Simulation summary

crystal & symmetry & theory & result \\
\hline
ordered Hf$_2$Ge$_{0.5}$Si$_{0.5}$ & I422 & r2SCAN & theoretical band gap with spin-orbit coupling 0.00 eV \\
PuH$_2$I$_3$ & P$\bar{1}$ & r²SCAN+rVV10 shifted to the HSE06 gap & theoretical onset above band gap 0.23 eV; onset of direct absorption at 10 per μm 3.57 eV; direct absorption at 589 nm 0.00 per μm; efficiency of an ideal solar cell 0.5 μm thick by direct absorption 6.7 % \\
LaRuAsO & P4/nmm & r2SCAN & wavelength (dip in reflectance) 470 nm; reflectance (dip in reflectance) 32 % \\
La$_2$AgIn$_3$ & Cm & r2SCAN & shear modulus 32.9 GPa; Young's modulus 83.1 GPa; Poisson ratio 0.26; density 7.37 g/cm³; hydrostatic bulk modulus 58.3 GPa; universal anisotropy index 0.27 \\
VOCl$_3$ & Pnma & r²SCAN+rVV10 & formation energy -1.7 eV per atom \\
FePt$_5$Cu$_4$ & P4/mmm & r2SCAN & largest spin moment within a sphere 3.35 μB \\
Zr$_2$Pd$_4$In$_3$ & P$\bar{3}$m1 & r2SCAN & nearest neighbours (Zr–Pd) 2.73 Å; nearest neighbours (Pd–In) 2.77 Å \\
Sr2Pd3GaSi4 & P-4m2 & r2SCAN & plasma frequency 4.93 eV; rms Fermi velocity 7.12 ×10⁵ m/s; resistivity times mean free path 14.7 ×10⁻¹⁶ Ω m²; lowest plasma frequency 3.33 eV; highest plasma frequency 5.56 eV; resistivity times mean free path along best axis 11.8 ×10⁻¹⁶ Ω m² \\
Y$_2$Ir$_4$CuP$_3$ & P$\bar{4}$m2 & r2SCAN & states at the Fermi level per eV per atom of its element (Y 4d) 0.38; states at the Fermi level per eV per atom of its element (Ir 5d) 0.29; states at the Fermi level per eV per atom of its element (Cu 3d) 0.13; states at the Fermi level per eV per atom of its element (P 3p) 0.17 \\
Al$_2$Se$_3$ & P2$_1$/c & r²SCAN+rVV10 & hole mass (normal to the bc plane) 1.2 m_e; hole mass (along b) 15 m_e; hole mass (along c) 25 m_e \\
Na2LiAg3Cl6 & C2/m & r2SCAN & hole mass (at 11° from the normal to the ab plane) 1.7 m_e; hole mass (at 11° from a) 3.5 m_e; hole mass (along b) 4.1 m_e \\
C$_{20}$H$_{36}$N$_4$O$_{10}$ & P$\bar{1}$ & HSE06 & theoretical band gap 6.0 eV \\